Computed values

formula  case  functional  shortest B–N bond length at the defect [Å]  total spin moment m_spin [μB]
wurtzite AlN  Ca_Al-B_Al complex, Cs geometry, charge q = -1  r2SCAN  1.450  0